DFT results

beta-Si3N4 (0001) (clean surface), Ti atom (bonded to 4 O, and to N of the surface) of intact adsorbed Ti(OiPr)4, at a coverage of 0.67/nm²
functional: HSE06 ΔSCF on r2SCAN+rVV10 geometries
remark: its lab check passed, but had no case like this; the surface is metastable, as it has a lower form; its calibration, in a metal, may not carry over; less sure, as electrons probably drifted into a level that the hole pulls down; less sure for a transition metal in a compound
E_B(Ti 2p3/2) (adsorbate-free surface E_vac = 0, calibrated to one experimental line): 463.36 eV

bare anatase TiO2(101), surface Ti atom (bonded to 5 O, and to F of the adsorbate; 0.6 Å below the adsorbate-free surface's top heavy atom) beside reacted SiF4 (split into F3Si (on O and Ti) and F (on Ti)), coverage 0.86 per nm²
functional: PBEsol ΔSCF on r2SCAN+rVV10 geometries
remark: its lab check passed, but had no case like this; its calibration, in a metal, may not carry over; other products may be lower; less sure, as electrons probably drifted into a level that the hole pulls down; less sure for a transition metal in a compound
E_B(Ti 2p3/2) (adsorbate-free surface E_vac = 0, calibrated to one experimental line): 463.45 eV

monoclinic HfO2(001) film with Ti3AlC(001) top and bottom electrodes, Ti atom (bonded to 1 C at 2.23 Å, 1 N at 2.23 Å, 3 Al at 2.68 to 2.94 Å and 1 Hf at 3.20 Å; bonded to the added N; in the electrode's outer plane) at N on O's site (1.7 Å into the monoclinic HfO2(001) from the electrode's outer plane) in a stack
functional: r2SCAN ΔSCF
remark: atoms' shifts narrowly missed their lab check; one small model of the interface; atoms move off their sites; the stack's own moments are left out
Ti 2p3/2 BE (vs. E_F, calibrated to one measured line): 454.53 eV
Ti 2p binding energy shift with respect to the average peak position within the electrode without the defect: 0.35 eV

clean TiN(100), surface Ti atom (bonded to 5 N, and to S of the adsorbate; level with the adsorbate-free surface's top heavy atom; one of 2 alike) beside reacted SF4 (split into FS (on Ti) and 3 × F (on Ti)), at a coverage of 0.86/nm²
functional: PBEsol ΔSCF on r2SCAN+rVV10 geometries
remark: its lab check passed, but had no case like this; its calibration, in a metal, may not carry over; other products may be lower
Ti 2p3/2 binding energy (referenced to the Fermi level, calibrated to one measured line): 454.94 eV

TiN(111)/Hf0.5Zr0.5O2/TiN(111) heterostructure with an orthorhombic Hf0.5Zr0.5O2 layer, Ti atom (bonded to 3 N at 2.04 to 2.10 Å and 2 O at 2.12 to 2.19 Å; 3.8 Å from the defect's centre; in the electrode's outer plane that the polarization points towards) at Cl on O's site (1.6 Å into the orthorhombic Hf0.5Zr0.5O2 from the electrode's outer plane that the polarization points towards) in a stack
functional: PBEsol ΔSCF on r2SCAN geometries
remark: atoms' shifts narrowly missed their lab check; one small model of the interface; includes a wider rearrangement of the stack; atoms move off their sites; the stack's own moments are left out
Ti 2p3/2 BE (vs. E_F, calibrated to one measured line): 455.26 eV
Ti 2p binding energy shift with respect to the average peak position within the electrode without the defect: -0.30 eV
initial-state component of the Ti 2p binding-energy shift, referenced to the average peak position inside the electrode in the defect-free structure: -0.20 eV
ΔE_B(Ti 2p), final-state component, with zero at the mean line inside the electrode of the defect-free stack: -0.10 eV

bare (0001)-oriented titanium surface, surface Ti atom (bonded to H and 10 Ti, and to O and C of the adsorbate; 0.1 Å above the adsorbate-free surface's top heavy atom) beside reacted acetylacetone (enol) (split into C5H7O (on Ti), O (on Ti) and H (on Ti)), at a coverage of 0.84/nm²
functional: RPBE ΔSCF on r2SCAN+rVV10 geometries
remark: its lab check passed, but had no case like this; other products may be lower
Ti 2p3/2 binding energy (referenced to the Fermi level, calibrated to one measured line): 453.92 eV
ΔE_B(Ti 2p3/2) relative to the substrate line: 0.19 eV

hydroxylated m-ZrO2(-111) slab with 4.5 bridge-bonded OH per nm² of surface, Ti atom (bonded to 4 N, and to O of the surface) of intact adsorbed Ti(NMe2)4, at a coverage of 0.75/nm²
functional: PBEsol ΔSCF on r2SCAN+rVV10 geometries
remark: its lab check passed, but had no case like this; its calibration, in a metal, may not carry over; a bond of the surface opens; less sure for a transition metal in a compound
E_B(Ti 2p3/2) (adsorbate-free surface E_vac = 0, calibrated to one experimental line): 460.61 eV

monoclinic HfO2(010) between TiN(001) electrodes with 7.5 more O per nm², Ti atom (bonded to 3 O at 1.85 to 2.17 Å, 3 N at 2.05 to 2.63 Å and 1 F at 2.47 Å; bonded to the added F; 0.9 Å outside the electrode's outer plane) at interstitial F (0.6 Å outside the electrode's outer plane) in a stack
functional: r2SCAN ΔSCF
remark: atoms' shifts narrowly missed their lab check; one small model of the interface; includes a wider rearrangement of the stack; atoms move off their sites
Ti 2p3/2 BE (vs. E_F, calibrated to one measured line): 456.40 eV
Ti 2p binding energy shift with respect to the average peak position within the electrode without the defect: 1.25 eV